DFT results

ωB97X-D3(BJ) run on the gas-phase reaction Si(CH3)3(OCH3) + Si(OH)(OSiH3)3 → Si(OH)(CH3)3 + Si(OCH3)(OSiH3)3, second reactant: a molecular model of a lone silanol; surface modeled: silica finished: distance between the newly bonded Si and O atoms in the first product = 1.66 Å, MBO(Si–O) for the new bond in the first product = 1.19, charge on Si in the first product from Hirshfeld population analysis = 0.44 e, newly formed Si–O bond distance in product 2 = 1.62 Å, Mayer bond index for the Si-O bond formed in the second product = 1.24, partial atomic charge (Hirshfeld) of the reaction-center Si in product 2 = 0.60 e
r²SCAN+rVV10 run on amorphous SiO₂ surface with 4.1 OH groups per nm², band of the Si-O stretch of OH bonded to Si (mixed with the Si-O stretch of O bonded to Hf and Si; motion of the slab's own bonds; 2 modes per cell) at the reacting site after the step O-H* + O-Hf(C5H5)(NMe2)2* → (O)2Hf(C5H5)(NMe2)* + HNMe2 (earlier: HfCp(NMe2)3 binds at O-H and loses NMe2 as HNMe2), slab model with a cell area of 1.5 nm² (remark: not checked against measurements; one small patch, and a learned potential made the glass; the product may have lower forms) finished: infrared band strength per cell for out-of-plane polarisation = 4.7 km/mol